Computed values

Within HSE06+D3(BJ), monoclinic At2Br (C2, #5) is found to have a calculated smallest direct gap of 1.661 eV.
Within r²SCAN, sodium substituting for bismuth in trirutile MgBi2O6 (1 in 8) (remark: doubtful) is found to have a substitution energy of 6.20 eV.
Within r²SCAN, a neutral arsenic antisite on the cobalt site in hexagonal YHfCoAs2 (P63mc, #186) (30-atom cell) (remark: doubtful: the moment doesn't fit the electron count, so bands are partly filled on this k-mesh) is found to have a net spin moment of the cell of 1.339 μB and a largest spin moment on one atom of 0.648 μB.
Within HSE06, a (10-10) film of HfZr2C3 (about 11 Å thick ({211} on the underlying cubic axes), with Ge for the outermost C) is found to have a density of states within about 0.2 eV of the Fermi level of 0.187 states/eV per atom.
Within MS1, fluorine substituting for oxygen (site 1 of 2) in rhombohedral CaZn2TeO6 (R3, #146) (1 in 24) (remark: doubtful: it includes the strain energy of another functional's geometry) is found to have a substitution energy of -0.31 eV.
cubic Cr4AlTe8 (F-43m, #216) was studied in PBEsol, where its elastic constant C44 equals 9.97 GPa, its largest spin moment on one atom equals 2.928 μB, its Poisson's ratio (Hill average) equals 0.374, its longitudinal speed of sound in a polycrystal equals 2.989 km/s, its transverse speed of sound in a polycrystal equals 1.341 km/s and its elastic Debye temperature equals 151.7 K.
Within HSE06, boron substituting for aluminum in beta-Al2TiO5 (Cmcm, #63) (1 in 12) is found to have a calculated widest gap near the Fermi level of 4.749 eV and a calculated gap between filled and empty levels of 4.749 eV.
Within r2SCAN+rVV10, rhombohedral Ni2AuSn4 (R-3m, #166) is found to have an energy of formation of -0.21 eV/atom.
Within PET-MAD-S 1.6 (machine-learned potential), the tetragonal CaPtSiGe2(100) surface (I4mm, #107) (8.7 Å film) is found to have a surface energy of 0.86 J/m2.
Within HSE06, YNiAl3 (Pnma) is found to have a calculated band gap of 0.00 eV.
tetragonal Fe4NiAl5 (P4/mmm, #123) was studied in r²SCAN (remark: doubtful: it relaxed to a cell whose proportions differ from the given one's by over 8%), where its net moment equals 0.72 μB/atom.
the monoclinic Bi3AsSe3(010) surface (P21/m, #11) (8.4 Å film) was studied in LDA, where its ionization energy equals 4.93 eV.
Ni substituting for Cu in spinel GeCu2O4 (I41/amd) (1 in 8) was studied in r²SCAN (remark: not the ground state), where its net spin moment of the cell equals 9 μB and its largest spin moment on one atom equals 1.679 μB.
A neutral cobalt antisite on the nickel site (site 1 of 2) in hexagonal CoPtNi6 (P-6m2, #187) (24-atom cell, from the pure elements) was studied in r²SCAN, where its defect formation energy equals -0.20 eV.
A (010)-oriented film of MnPdTe4 (about 8 Å thick ({11-20} on the underlying hexagonal axes), with Cd for the outermost Mn) was studied in r²SCAN, where its work function equals 4.50 eV.
Within r²SCAN, tetragonal Ga2GeTe (I-42d, #122) is found to have a lattice constant a of 5.963 Å, a lattice constant c of 11.94 Å, a density of 5.315 g/cm³, a mean distance to the nearest neighbour of 2.516 Å and a mean distance from Ge to its 4 nearest neighbours of 2.439 Å.